First-principles data

Compound; Case; Functional; Band position (harmonic approximation) [cm^-1]; ν̃_harm with H replaced by ²H [cm^-1]
Si(110) surface with all other sites capped by H; band of the scissor of SiH2 bonded to Cl and Ge (one mode per cell) at the reacting site before the step SiH2Cl* → SiH* + HCl(g) (at two bonded surface atoms (Ge-SiH2Cl and Ge-H)), lateral cell size 1.3 nm²; r2SCAN+rVV10; 927; 670